orthorhombic Fr4RbBr5 (space group No. 71) | r2SCAN + SOC | valence-band spin splitting: 0.00 meV | linear spin-splitting coefficient for holes: 0.00 eV Å | conduction band spin-splitting energy: 0.00 meV | spin-splitting parameter α of the conduction band: 0.00 eV Å
cubic Hf3Ni3As4 (space group No. 220) | r2SCAN + SOC | valence-band spin splitting: 65 meV | conduction band spin-splitting energy: 0.00 meV